compound  symmetry  case  theory  remark  result
AgAuPdSn₂  P3m1  -  GGA-PBEsol  -  average DOS within approximately ±0.4 eV of the Fermi level 0.334 states/eV per atom
BiO₃Sc  P2₁/c  (001) slab, 11.3 Å thick  HSE  -  ionization potential (IP) 6.12 eV
CuFeSb  P4/nmm  (100) slab, 3.8 Å thick  r²SCAN  -  surface energy 0.93 J m⁻²
AuC₂Nb₄Si  P-6m2  (11-20) slab, 6.3 Å thick  GGA-PBEsol  -  surface energy 2.56 J m⁻²
CoPt₃Si₄Zr₂  P-4m2  -  GGA-PBEsol  doubtful  highest spin magnetic moment among all atomic sites 0.159 Bohr magnetons
Np₄O₃S  Pm-3m  -  SevenNet-l3i5 (machine-learned potential)  -  K0 120 GPa
FeCo5  -  (010) film, about 10 Å thick  vdW-DF2  -  average DOS within approximately ±0.2 eV of the Fermi level 1.123 states/eV per atom; spin polarization ratio near the Fermi energy -70.80 %; highest spin magnetic moment among all atomic sites 2.541 Bohr magnetons
In₄Pd  P4/nbm  (101) slab, 6.4 Å thick  rMS-RPBEl  doubtful: it includes the strain energy of another functional's geometry  surface energy 0.56 J m⁻²